Simulation summary

[SevenNet-0 (machine-learned potential)] hexagonal MnCoGe, (11-20) facet, 6.1-Å-thick slab: surface formation energy = 1.55 J/m^2